{"formula": "RuWO4N", "sg": "#9", "xc": "r²SCAN+rVV10", "formation energy [eV/atom]": -1.42}
{"formula": "Mo2O2BrCl5", "sg": "#4", "xc": "r²SCAN+U+rVV10", "formation energy [eV/atom]": -1.21}
{"formula": "Ni4FeO5", "sg": "#87", "xc": "r²SCAN+U", "formation energy [eV/atom]": -1.27}
{"formula": "NbPd3Te3", "sg": "#59", "xc": "r²SCAN+rVV10", "formation energy [eV/atom]": -0.44}
{"formula": "RhZn3Sb3", "sg": "#62", "xc": "r²SCAN+rVV10", "formation energy [eV/atom]": -0.13}
{"formula": "Mn3MoN4", "sg": "#166", "xc": "DFT-r2SCAN", "formation energy [eV/atom]": -0.61}
{"formula": "Ca3Zr4As3", "sg": "#229", "xc": "DFT-r2SCAN", "formation energy [eV/atom]": -0.72}
{"formula": "Y2SbO5", "sg": "P21/c", "xc": "r²SCAN+rVV10", "formation energy [eV/atom]": -3.03}
{"formula": "Gd3Ni2Pb", "sg": "#59", "xc": "DFT-r2SCAN", "formation energy [eV/atom]": -0.35}
{"formula": "BaCuFeO3", "sg": "#64", "xc": "r²SCAN+U", "formation energy [eV/atom]": -1.89}
{"formula": "InMoO3", "sg": "Pnma", "xc": "r²SCAN+U", "formation energy [eV/atom]": -1.86}
{"formula": "EuNi3N3", "sg": "R-3", "xc": "DFT-r2SCAN", "formation energy [eV/atom]": -0.31}